Simulation summary

compound	symmetry	case	theory	remark	M_tot per cell [Bohr magnetons]	maximum site-projected spin moment [Bohr magnetons]
TaNbO5	#26	point defect N_O (next to 1 Nb and 2 Ta), 1-in-20 replacement	LDA	-	1	0.617
W2SSe3	#156	neutral point defect V_W (next to 3 S and 3 Se), 24-atom simulation cell	LDA	doubtful	0.359	0.062
CaZn5O6	P3m1	neutral Zn vacancy (site 4 of 5), 36-atom cell	PBEsol+D3(BJ)	doubtful: the moment doesn't fit the electron count, so bands are partly filled on this k-mesh	1.737	0.345
rhombohedral BaTiO3	#160	neutral point defect V_Ti, 35-atom supercell at -1.6% (0001) epitaxial strain	PBEsol	-	4	0.402